B2 RuAl, (110) plane strained biaxially by -1.5%
functional: DFT (LDA)
D(E) averaged from about 0.2 eV below to about 0.2 eV above EF: 0.733 states/eV per atom
Fermi velocity averaged over the Fermi surface: 5.913 10⁵ m/s
E_strained − E_unstrained: 8.643 meV atom⁻¹
mean in-plane stress (negative in compression): -7.159 GPa

Zr2PdN [R-3m, No. 166], in the Ti2PdN lattice
functional: hybrid DFT (HSE06)
D(E) averaged from about 0.2 eV below to about 0.2 eV above EF: 0.395 states/eV per atom
Fermi velocity averaged over the Fermi surface: 4.560 10⁵ m/s

Nb2TiSiC4 [P3m1, No. 156], uniaxial strain ∥ [11-20]: +2.4%
functional: DFT (r2SCAN)
D(E) averaged from about 0.2 eV below to about 0.2 eV above EF: 0.381 states/eV per atom
E_strained − E_unstrained: 3.268 meV atom⁻¹
uniaxial stress (tension positive): 3.222 GPa

marcasite-type RuN2, uniaxial strain ∥ [001]: +1.5%
functional: HSE12s
D(E) averaged from about 0.2 eV below to about 0.2 eV above EF: 0.195 states/eV per atom
E_strained − E_unstrained: 2.426 meV atom⁻¹
uniaxial stress (tension positive): 5.938 GPa